Crystal	Symmetry	System	Theory	IP [eV]
Cd2HgTe3	Imm2	(100) surface, 9.2 Å film	HSE12	5.8
monoclinic ordered Ga$_{0.2}$Al$_{0.8}$P$_{0.4}$Sb$_{0.6}$ (010) surface	Cm, #8	6.2 Å film	rev-vdW-DF2	5.3